Calculated properties

InGaZnO4 [P2/m], N on O's site next to a vacancy of O, Ga and Zn ordered in rows, charge -1, on the O site with 2 Ga at 1.88 to 2.15 Å and 2 Zn at 1.97 Å and the O site with 2 Ga at 1.90 Å and 2 Zn at 1.99 to 2.34 Å by r2SCAN (remark: such values missed their lab check) => initial-state O 1s binding-energy shift from the perfect crystal (one atom 2.5 Å from the defect's centre) -0.32 eV, initial-state O 1s binding-energy shift from the perfect crystal (one atom 2.6 Å from the defect's centre) -0.11 eV, initial-state O 1s binding-energy shift from the perfect crystal (one atom 2.8 Å from the defect's centre) -0.82 eV, initial-state O 1s binding-energy shift from the perfect crystal (one atom 2.9 Å from the defect's centre) -0.74 eV, initial-state O 1s binding-energy shift from the perfect crystal (one atom 3.3 Å from the defect's centre) -0.26 eV, initial-state O 1s binding-energy shift from the perfect crystal (one atom 3.4 Å from the defect's centre) -0.45 eV
model SiOCH: methylated a-SiO2, 2.8 Si-CH3 nm⁻², 1.4 OH nm⁻², reaction O-H* + HfCp2Me2 → O-Hf(C5H5)Me2* + CpH (HfCp2Me2 = bis(cyclopentadienyl)dimethylhafnium), 1.45 nm² cell by HSE06-D3(BJ)//r2SCAN+rVV10 (remark: r2SCAN+rVV10 missed its lab check on barriers; one patch of a glass that a learned potential made; the slab may have a lower form) => activation barrier (from the adsorbed state) 1.22 eV, transition-state energy (relative to the separated reactants) 0.35 eV